Calculated properties

compound  system  theory  remark  result
Sc in place of Al paired with O in place of N at the 180° domain wall on (11-20) in wurtzite AlN  the armchair inversion boundary, charge +1, defect at (0.333, 0.667, 0) and (-0.333, 0.333, 0) of the non-polar parent's cell, one defect per 107 Å² of wall  r2SCAN+rVV10  -  shortest bond length of Sc at its most favourable position at the domain wall 1.98 Å; AIM charge of Sc (Bader partitioning) at its optimal site at the domain wall 1.90 e; shortest bond length of O at its most favourable position at the domain wall 1.86 Å; AIM charge of O (Bader partitioning) at its optimal site at the domain wall -1.72 e; shortest bond length of Sc in the energetically favoured domain 2.01 Å; net Bader charge of Sc in the lower-energy domain 1.90 e
Ge(100) (2×1) reconstructed surface with every dimer atom capped by one H  GeCl4 adsorbed, simulation cell cross-section 1.28 nm²  r2SCAN+rVV10  -  closest Ge···H contact, Ge of the molecule to H of the surface 3.03 Å
pre-reactive complex of the abstraction HfI4 + CH3 → HfI3 + CH3I in the gas phase  doublet state  r2SCAN-D4//ωB97X-D3(BJ)  not checked against measurements; strong spin-orbit coupling is left out  H(298 K) − ΣH(free reactants, 298 K) -11.9 kJ mol⁻¹
electron-impact ion-pair formation from gas-phase GeCl3(NH2) producing GeCl3⁻ and NH2⁺  -  ωB97M-V//ωB97X-D3(BJ)  not checked against measurements  0 K thermochemical limit for the reaction 10.77 eV